Computed values

## O vacancy near the interface of HfO2/SiO2 on Si(001) (model 2), 2.6 Å into the amorphous SiO2 from interface 1, the upper (001) face of Si against SiO2, total charge 0, reaction: Si-Si + H2O → Si-OH + H-Si
r2SCAN+rVV10 + transition-state theory with a kT/h prefactor results
remark: one path at one site in one model; may include a change elsewhere in the stack; not checked against measurements
log10 kf (kf in s⁻¹, ZPE-corrected) at 125 °C: 1.0
log10 kf (kf in s⁻¹, ZPE-corrected) at 400 °C: 6.1
zero-point-corrected log10 of the reverse reaction rate in s⁻¹ at 125 °C: -31.4
zero-point-corrected log10 of the reverse reaction rate in s⁻¹ at 400 °C: -13.1

## SiO2 on Si0.5Ge0.5(001) strained to Si, Si dangling bond (backed by two Si and one Ge, a centre of the Pb family) near the interface, 0.9 Å into the Si0.5Ge0.5 from interface 1, total charge 0, reaction: Si-H + H′2 → Si-H′ + HH′
HISS + transition-state theory with a kT/h prefactor results
remark: one path at one site in one model; the same calculation in HSE06 missed its lab check
log10 kf (kf in s⁻¹, ZPE-corrected) at 125 °C: -20.7
log10 kf (kf in s⁻¹, ZPE-corrected) at 400 °C: -6.7